Simulation summary

the reaction RuCl2(CO)3* + AlCl2* → RuCl(CO)3* + AlCl3* on Al/Ru-terminated RuAl(110) / rev-vdW-DF2 (remark: the saddle has no imaginary mode on a rigid slab) / Ru-Cl bond length in the transition state (breaking bond) 2.65 Å / dTS(Cl-Al), forming bond 2.86 Å / Q_ads^TS (Bader, net) -1.77 e / ZPE correction to Ea,fwd -0.01 eV